Calculated properties

When C5H5AgClN3O3 (space group P2_12_12) is calculated with HSE, the theoretical band gap is 3.72 eV.
We ran HSE on Na4PaHf3S8 (space group R-3m) and found that its theoretical band gap is 0.00 eV.
We ran HSE on KBaAsO4 (space group Pnma) and found that its theoretical band gap is 6.03 eV.
When Li3CeBr6 (space group C2) is calculated with HSE, the theoretical band gap is 4.80 eV.
When Li4SBr2 (space group P4_122) is calculated with HSE, the theoretical band gap is 4.19 eV.
When Rb2HgF5 (space group C2/c) is calculated with r²SCAN, the theoretical band gap is 0.36 eV.
When trirutile-type Li2MoF6 is calculated with HSE, the theoretical band gap is 2.19 eV.
When CoIrAsO6 (space group P-31c) is calculated with HSE, the theoretical band gap is 0.51 eV.
We ran HSE on ThPa2O7 (space group R-3m) and found that its theoretical band gap is 4.61 eV.
When KLi3PbO4 (space group P-1) is calculated with GW (G0W0 from r2SCAN), the theoretical band gap is 3.75 eV.
When V2WRu9 (space group R3m) is calculated with r²SCAN, the theoretical band gap is 0.00 eV.
We ran HSE on K3PO3S (space group P2_1/m) and found that its theoretical band gap is 5.24 eV.
When LaCuAgSn2 (space group I-4m2) is calculated with r²SCAN, the theoretical band gap is 0.00 eV.
When TlAgSeS (space group I2_12_12_1) is calculated with r2SCAN+rVV10, the theoretical band gap is 0.00 eV.
We ran HSE on C4H14Na2O9S4 (space group Pc) and found that its theoretical band gap is 5.35 eV.
When K5TcO4Cl2 (space group Amm2) is calculated with HSE, the theoretical band gap is 2.79 eV.
When Sr3LaTi2O8 (space group P1) is calculated with HSE, the theoretical band gap is 1.33 eV.
When Ba3LaTa2O9 (space group P-3m1) is calculated with r²SCAN, the theoretical band gap is 0.00 eV.
When PtBi2Te (space group R-3m) is calculated with HSE, the theoretical band gap is 0.00 eV.
When CsTlTcCl6 (space group P-31c) is calculated with HSE, the theoretical band gap is 2.97 eV.
We ran HSE on LiAg2(BF4)F2 (space group P1) and found that its theoretical band gap is 3.59 eV.
When BiAm3Sn4O14 (space group R-3m) is calculated with HSE, the theoretical band gap is 2.98 eV.
When Y11Mg9Pt4 (space group Cmmm) is calculated with r²SCAN, the theoretical band gap is 0.00 eV.
We ran HSE on TaHS (space group P-3m1) and found that its theoretical band gap is 0.00 eV.